Calculated properties

Cu2SSe3SiZn (Cm, #8), In-for-Zn substitution (In(Zn)), 1 in 4; DFT (r2SCAN); energy of substitution 1.3 eV
As4B2GaIn(010) slab (P1, #1), 5.5 Å film; DFT (LDA); work function Φ 5.2 eV
La3ZnIn2 (P-3m1), (10-10) surface, 4.7 Å film; DFT (r2SCAN); surface energy σ 0.9 J/m^2
ordered HfS1.4Se0.6 (Cm, #8); HSE06+D3(BJ) (remark: doubtful); CBM effective mass 0.57 m_e